First-principles data

We ran B3LYP-D4/C-PCM with no outer waters on aqueous [TiF(OH)4]⁻ (trigonal bipyramidal, singlet) and found that its O–H bond length of the H with the most positive partial charge is 0.970 Å, its ZPE is 137.3 kJ/mol and its Ti coordination number is 5. We ran rev-vdW-DF2//r2SCAN+rVV10 on a neutral Si atom on Ge's site in H-covered Ge(001)-2×1 (1.28 nm² supercell) (remark: r2SCAN+rVV10 missed its lab check) and found that its segregation energy from the ninth to the sixth atomic layer, negative if favourable is 0.00 eV. When the gas-phase reaction SiH3(iPr-amd) → SiH3 + iPr-amd (iPr-amd: N,N'-diisopropylacetamidinato) is calculated with PBE0-D3(BJ) (remark: not checked against measurements), the bond dissociation enthalpy (BDE) at 298 K is 365.1 kJ/mol and the entropy change of the reaction at 298 K and 1 bar is 184 J/(mol K). We ran detailed balance with unit sticking on optB88-vdW//rev-vdW-DF2 on HCHO surface species on an WSi2(112) slab (tetragonal, Si-terminated) (remark: the same calculation in rev-vdW-DF2 missed its lab check on binding energies) and found that its lg(k_des/s⁻¹) at T = 200 °C is -1.8, its lg(k_des/s⁻¹) at T = 300 °C is 1.5 and its lg(k_des/s⁻¹) at T = 400 °C is 3.8. We ran scalar-relativistic CCSD(T) on an isolated pair of neutral Sc and W atoms (lowest electronic state found, relative to the separate atoms) (remark: not checked against measurements) and found that its V(r = 0.9 Å) is 219.8 eV. When a near-interface interstitial H atom in the pseudomorphic Al0.5Ga0.5N-on-GaN(0001) stack (2.4 Å into the Al0.5Ga0.5N from interface 1, the Ga face, (0001), of GaN against Al0.5Ga0.5N, bonded to 1 N at charge +1, bonded to 2 Al + 1 Ga at charge -1) is calculated with TASK (remark: one site in one model; its depth differs with its charge; the same calculation in HSE06 missed its lab check), the (+1/-1) charge transition level above the VBM of GaN is 2.35 eV. We ran PBEsol on an anatase cell of 24 TiO2 units in which scandium replaces 2 of the titanium atoms and 1 oxygen atom is missing (lowest arrangement found, stress-free, space group Pmm2, the ideal anatase cell's axes a ≤ b, single domain at 0 K and fixed strain) (remark: the same calculation in r2SCAN+rVV10 missed its lab check) and found that its εr along a between E = −1 and +1 MV/cm is 64.5, its ΔPa at E = 1 MV/cm is 5.62 μC/cm2 and its stored energy density ∫E dP from 0 to 1 MV/cm along a is 2.73 J/cm³. We ran HSE06 on r2SCAN+rVV10 geometries on ZrO2:Sn (polar orthorhombic, Pca2_1) with Sn on 3.12% of cation sites and 1.56% of O sites vacant, the vacancies uncompensated (stress-free, single Zr31SnO63 special quasirandom structure, collective polarization reversal through the Pbcm intermediate with oxygen crossing the cation planes) (remark: not checked against measurements) and found that its activation barrier for ferroelectric switching is 154.3 meV per formula unit. We ran B2GP-PLYP-D3(BJ)//ωB97X-D3(BJ) on the Cl⁻ + TaF⁺ ion-pair channel of gas-phase TaFCl under electron impact (remark: not checked against measurements; a ground state's spin is unsure) and found that its Eth (thermochemical, 0 K) is 9.12 eV. When an O atom (bonded to 4 In at 2.15 to 2.19 Å) in amorphous 4:1:1 indium-gallium-zinc oxide (pristine structure from quench run 4) is calculated with r2SCAN with semicore states (remark: such values missed their lab check; a learned potential made the glass), the ¹⁷O quadrupolar coupling constant C_Q is 1.33 MHz. We ran HSE06 on r2SCAN geometries on an O atom (bonded to 3 In and 1 Zn; 3.33 Å from the defect) at interstitial H (charge -1; as a hydroxyl; nearest metals Ga at 2.4 Å, Zn at 2.6 Å, Zn at 2.8 Å, In at 2.9 Å and Ga at 3.0 Å) in amorphous 4:2:3 indium-gallium-zinc oxide (remark: such values missed their lab check; a learned potential made the glass; metals trap two of the electrons, and in HSE06 such forms are almost never as stable as charge +1) and found that its ¹⁷O quadrupolar coupling constant C_Q is -2.03 MHz. We ran LDA on r2SCAN+rVV10 geometries on Si in place of Hf paired with a vacancy of O at the 180° domain wall on (010) in polar orthorhombic (Pca21) HfO2 (with the tetragonal pattern reversed and the polar layers in register, which is locally Pbca, charge 0, defect at (0, 0, 0) and (0.25, -0.25, -0.25) of the non-polar parent's cell, 3-fold O site, one defect per 53 Å² of wall, wall moving with oxygen crossing the cation plane) (remark: not checked against measurements; the defect partly reverses its neighbours; a lower path may be missing) and found that its energy barrier for the domain wall to step through the defect in the easier direction is 0.403 eV, its harder-direction activation barrier for a domain-wall step across the defect is 0.877 eV, its overall energy barrier for the domain wall to pass the defect, easier direction is 1.275 eV and its overall energy barrier for the domain wall to pass the defect, harder direction is 1.385 eV. We ran LAK + Landauer transport on the Cu_Ru defect at the Σ9 (221)[1-10] symmetric tilt GB in CsCl-type RuAl (solute coverage 3.75 atoms/nm²) (remark: the same calculation in r2SCAN missed its lab check on pure metals' clean boundaries; may not be converged) and found that its additional specific resistance due to the solute is 0.567 fΩ m², its area-normalized resistance is 1.47 fΩ m², its mean electron reflectance is 66.9 % and its Landauer conductance per unit area is 0.4559 ×10¹⁵ S/m². We ran HSE06-D3//r2SCAN+rVV10 on AlEt3 adsorbed on bare α-quartz SiO2(0001), closed by siloxane bridges (non-dissociative adsorption, θ = 0.70 nm⁻²) (remark: not checked against measurements; counts from the monomer, though the vapour can be largely dimers) and found that its E_slab+ads − E_slab − E_ads,free is -0.79 eV. We ran scalar-relativistic r2SCAN on an isolated pair of neutral K and Re atoms (lowest electronic state found, spin-unrestricted) and found that its ⟨S²⟩ at 1.3 Å is 2.01, its ⟨S²⟩ at 1.4 Å is 2.01, its ⟨S²⟩ at 1.5 Å is 1.01, its ⟨S²⟩ at 1.6 Å is 1.01, its ⟨S²⟩ at 1.8 Å is 1.01 and its ⟨S²⟩ at 2 Å is 6.06. When the reaction Hf(OtBu)4 → C16H35HfO4* + H* (by C-H scission; Hf(OtBu)4 = tetrakis(tert-butoxo)hafnium) at a full inhibitor layer of 3-hexyne (bound by hexyne → C6H9* + ½ H2; 2.7 per nm²) on clean Cu(111) (1.48 nm² supercell, gas pressure 10 Pa) is calculated with transition-state theory on optB88-vdW//r2SCAN+rVV10 (remark: not checked against measurements; the inhibitors move aside, over an unknown barrier; with estimated vibrations), the Arrhenius activation energy at 250 °C, relative to the adsorbed state is 2.42 eV, the log10 of the forward rate constant from the adsorbed state (s⁻¹) at 250 °C is -11.7, the decadic logarithm of the reverse reaction rate constant, k in s⁻¹, at 250 °C is 4.6 and the log10 of the reaction probability per surface collision at 250 °C is -20.3. We ran r2SCAN on an H atom (of a hydroxyl; nearest O at 0.974 and 2.20 Å; its O has In at 2.19 Å (which has 5 O), In at 2.19 Å (6 O), In at 2.30 Å (5 O)) at an O vacancy holding two H (charge +2; as one H on metal and a hydroxyl; the missing O was bonded to 2 In and 1 Zn; nearest metals In at 2.1 Å, Zn at 2.1 Å, In at 2.2 Å, Ga at 2.9 Å and Zn at 3.4 Å) in a-InGaZnO4 obtained at a quenching rate of 3 K ps⁻¹ (remark: such values missed their lab check, which had only other elements; a learned potential made the glass) and found that its ²H quadrupole coupling constant C_Q is 0.275 MHz and its quadrupolar asymmetry parameter ηQ is 0.05. When Cl substituting for Mo at the coincidence interface of tetragonal MoSi2(110) with Ti-terminated TiN(111) (one solute atom per 0.71 nm², matched at 4:9 surface cells, rotated by 0.1°, TiN strained by 0.9% and 0.6%) is calculated with r2SCAN (remark: this method missed its lab check; an idealized interface, with no sites tried inside the TiN; the conductor would break within itself first), the Rice-Wang change in work of separation per solute atom, solute on the MoSi2 fracture surface (negative if embrittling) is -3.53 eV and the ΔW_sep (solute on the MoSi2 fracture surface) is -0.80 J/m². When a rutile TiO2/HfO2 (001) superlattice (3 and 1 cation planes in turn, stress-free, space group Imma, the ideal rutile cell's axes a ≤ b) is calculated with PBEsol (remark: the same calculation in PBEsol on the r2SCAN+rVV10 structure missed its lab check), the ion-clamped dielectric constant in the a direction is 6.20, the clamped-ion permittivity along the b axis is 6.20 and the cc component of the high-frequency dielectric tensor ε∞ is 7.32. When the W/o-Hf0.5Zr0.5O2/W stack in short circuit ((001)-oriented Pca2_1 film, (110)-oriented metal) (8 cation planes thick, ordered alloy, bcc W strained to fit the film, abrupt single-domain model, polarization counted from cubic fluorite, with Ti in place of all the outermost cations at its top interface, polarized away from the top interface, planes counted from the interface that the polarization points away from) is calculated with r2SCAN+rVV10 (remark: not checked against measurements), the polar cation–anion off-centring along the film normal in cation layer 2 is 0.28 Å, the polar cation–anion off-centring along the film normal in cation layer 3 is 0.29 Å, the polar cation–anion off-centring along the film normal in cation layer 4 is 0.30 Å, the polar cation–anion off-centring along the film normal in cation layer 5 is 0.30 Å, the polar cation–anion off-centring along the film normal in cation layer 6 is 0.31 Å and the polar cation–anion off-centring along the film normal in cation layer 7 is 0.31 Å. When CH3CCHCCH2(ads) → CH3CCHCCH(ads) + H(ads) on Si-terminated NiSi2(111) is calculated with harmonic transition-state theory on optB88-vdW//rev-vdW-DF2 (remark: the same calculation in rev-vdW-DF2 missed its lab check on barriers), the log10 kf(200 °C) in s⁻¹ is 0.4, the log10 kf(300 °C) in s⁻¹ is 2.7, the log10 kf(400 °C) in s⁻¹ is 4.3 and the log10 of the reverse rate constant in s⁻¹ at 300 °C, per site at unit coverages is 6.7. We ran transition-state theory on rev-vdW-DF2//r2SCAN+rVV10 on the reaction O-H* + Hf(MeCp)2Me2 → O-Hf(MeCp)Me2* + MeCpH (Hf(MeCp)2Me2 = dimethylbis(methylcyclopentadienyl)hafnium) at a full inhibitor layer of (dimethylamino)trimethylsilane (bound by SiMe3(NMe2) + H* → SiC3H9* + C2H7N; 2.5 per nm²) on OH-terminated amorphous HfO2 (6.7 OH nm⁻²) (1.19 nm² supercell, gas pressure 10 Pa) (remark: not checked against measurements; from a constrained structure, not a true saddle; one patch of a glass that a learned potential made; the final products' energy is unknown; with estimated vibrations) and found that its log10 of the net rate per site in s⁻¹ at 150 °C, ignoring competing reactions is -41.9, its log10 of the net rate per site in s⁻¹ at 250 °C, ignoring competing reactions is -34.4 and its log10 of the net rate per site in s⁻¹ at 350 °C, ignoring competing reactions is -29.3. When the gas-phase protolysis MoO2Cl2 + HN(CH3)2 → MoO2(N(CH3)2)Cl + HCl is calculated with ωB97X-D3(BJ), the activation entropy at 298 K and 1 bar relative to the separated reactants on the singlet surface is -162.7 J/(mol K) and the ΔE_ZPE (singlet TS minus separated reactants) is -11.4 kJ/mol. When tetragonal (P42/nmc) ZrO2 with Lu on 6.25% of the cation sites and compensating vacancies on 1.56% of the O sites (clamped to the polar phase's (111) plane at 0% biaxial strain, in its own lowest orientation, one quasi-random Zr30Lu2O63 cell) is calculated with LDA (remark: not checked against measurements), the average ion-clamped dielectric constant ε∞ is 5.51.